Simulation summary

reaction H2O* + O* → 2 OH* on Si-terminated tetragonal MoSi2(112) precovered with 14.5 O per nm², supercell area of 1.24 nm² by harmonic transition-state theory on RPBE//rev-vdW-DF2 (remark: the surface itself rearranges; the layer rearranges into a lower form than its reference; the layer has a lower arrangement that the search missed; may include a further rebuilding of the surface) => common logarithm of the rate constant of the back reaction in s⁻¹ per site, at 300 °C and unit coverages 10.9
model SiOCH: methylated a-SiO2, 2.8 Si-CH3 nm⁻², 1.4 OH nm⁻², inhibitor layer of pivalic acid (bound by tBuCOOH + OH* → C5H9O2* + H2O), surface cell area 1.45 nm² by r2SCAN+rVV10 (remark: this method missed its lab check on layers' densities and losses; another form might fill its gaps; one patch of a glass that a learned potential made; the slab may have a lower form; this layer may not form) => areal density at saturation (limit: no sites left, or further molecules bound more than 0.6 eV less strongly than the first) 0.7 molecules per nm²
Ti segregant at the Σ11 (113)[1-10] STGB in fcc Rh, areal solute density 1/0.84 nm⁻² by r²SCAN (remark: only its sign was checked against measurements) => Rice-Wang ΔW_sep per solute, most favorable free-surface site on either side of the fracture (< 0 embrittling) -0.06 eV, change in work of separation per area, solute in the most favourable surface site on either side of the fracture -0.01 J/m²
one Ga atom on free-standing pristine monolayer h-BN by rev-vdW-DF2 on r2SCAN+rVV10 geometries (remark: the same calculation in r2SCAN+rVV10 missed its lab check) => adsorption energy at the most stable site, relative to the isolated atom (positive = bound) 0.31 eV, saddle-point energy for permeation relative to the free atom 6.83 eV
HfZrO4 (Pc), vacancy of Hf, polar orthorhombic phase, Hf and Zr in alternate (001) planes, charge -3, spin 1/2, about C1 symmetry, nucleus: Zr with 7 O at 2.03 to 2.31 Å, 4.14 Å from the atom with the most spin by r2SCAN on HSE06 geometries (remark: this charge is never the stable one; the isotropic part lacks core polarization; in a test radical the isotropic part was over 25% off the all-electron value) => ⁹¹Zr anisotropic hyperfine coupling constant b (A∥ = a + 2b) -3.69 MHz
substitutional Re on the Mo site with an adjacent H adatom in freestanding single-layer 2H-MoSe2 by rev-vdW-DF2 (remark: the same atoms are lower as another defect; not checked against measurements) => association energy for neutral pair from neutral constituents (energy released on pairing) 0.83 eV
encounter complex in the gas-phase silyl-transfer reaction between NiCl2 and SiH4 yielding Ni(SiH3)Cl and HCl, 2S+1 = 3 by ωB97M-V//ωB97X-D3(BJ) (remark: not checked against measurements) => enthalpy at 298 K with respect to the infinitely separated reactants -25.4 kJ/mol
dissociative attachment (e + Zn(OSiH3) → SiH3O⁻ + Zn, gas phase) by PBE0-D3(BJ)//ωB97X-D3(BJ) (remark: not checked against measurements) => 0 K thermochemical threshold energy -1.06 eV
bare Mo(110), reaction Hf(OtBu)4 → Hf(OtBu)3* + OtBu* (Hf(OtBu)4 = tetrakis(tert-butoxo)hafnium), 1.54 nm² cell by r2SCAN+rVV10 => Bader charge of the reacting Mo atom at the transition state 0.37 e, Bader charge of the reacting Hf atom at the transition state 2.08 e, Bader charge of the reacting O atom at the transition state -1.17 e
an interstitial O2 molecule in amorphous In-Ga-Zn oxide (In:Ga:Zn = 5:1:3), at a site beside a void where it rests at charge 0 as a triplet O2 molecule, with O bonded to Zn at 2.47 Å, In at 2.64 Å, and O bonded to Zn at 2.40 Å by DD-PBE0 (remark: a learned potential made the glass; not checked against measurements, and a related check on crystals missed; one site in one model) => E_CBM - E(−2/0) 1.01 eV
Mo(NH)I(ad) → MoNI(ad) + H(ad) on β-Mo2N(001) (Mo/N-terminated) by r2SCAN+rVV10//rev-vdW-DF2 (remark: the same calculation in rev-vdW-DF2 missed its lab check; the program warned about an electronic state) => forward barrier Ea,fwd, referenced to the adsorbed reactant 1.09 eV
a-InGaZnO (In:Ga:Zn = 1:1:4), Zn atom (neighbours O at 1.94, 1.98 and 2.01 Å; H at 1.62 Å; nearest metal Zn at 2.88 Å; 1.62 Å from the defect) at an O vacancy holding one H (charge -1; as H on metal; the missing O was bonded to 1 In and 3 Zn; nearest metals Zn at 1.6 Å, Zn at 1.8 Å, In at 2.0 Å, Zn at 2.1 Å and Zn at 3.5 Å) by HSE06 on r2SCAN geometries (remark: such values missed their lab check; a learned potential made the glass; it may ionize in a larger cell; metals trap two of the electrons, and in HSE06 such forms are almost never as stable as charge +1) => ⁶⁷Zn quadrupolar coupling constant C_Q 15.7 MHz, quadrupolar asymmetry parameter ηQ 0.52